DFT results

Calculations on La2NiGa12 [P4/nbm] with r2SCAN meta-GGA yield a nearest neighbours (Ga–Ga) of 2.47 Å, a nearest neighbours (Ni–Ga) of 2.49 Å and a nearest neighbours (La–Ga) of 3.19 Å.

Calculations on CoP2O7 [P21] with r2SCAN+U yield a magnetic moment of 0.00 μB/atom.